DFT results

HSE06-D3(BJ)//r2SCAN+rVV10 run on H-covered Si(111) with one adatom bound to each topmost Si, etch step (*Si)GeF3 + HF(g) → *SiH + GeF4(g) (HF breaking the last Ge-Si back bond), 1.15 nm² slab model (remark: r2SCAN+rVV10 missed its lab check on barriers; a lower path may exist) finished: forward barrier from the adsorbed state = 2.25 eV, transition state energy ETS referenced to the free reactants = 1.95 eV, activation energy of the reverse reaction starting from the adsorbed products = 1.64 eV
rev-vdW-DF2//r2SCAN+rVV10 run on a-SiO2 (4.1 Si-CH3/nm²), etch step (*O)2Si(CH3)2 + HCl(g) → (*O)SiCl(CH3)2 + *OH (HCl breaking the Si-O back bond), at the Si atom initially bonded to two O (1.64, 1.65 Å) and two C (1.84, 1.85 Å), 1.65 Å bond cleaved, 1.45 nm² surface cell (remark: r2SCAN+rVV10 missed its lab check on barriers; may include the release of crowding strain; one patch of a glass that a learned potential made; one site of one small amorphous model) finished: forward barrier from the adsorbed state = 1.28 eV, transition state energy ETS referenced to the free reactants = 0.97 eV, reverse activation energy = 0.62 eV